Computed values

formula & method & remark & average Born dynamical charge of aluminum [e] & average Born dynamical charge of nitrogen [e] & average Born dynamical charge of oxygen [e] & average Born dynamical charge of silicon [e] \\
\hline
amorphous Si87Al13 oxynitride with 61% N & r²SCAN+rVV10 & a learned potential made the glass & 2.79 & -2.29 & -1.93 & 3.26 \\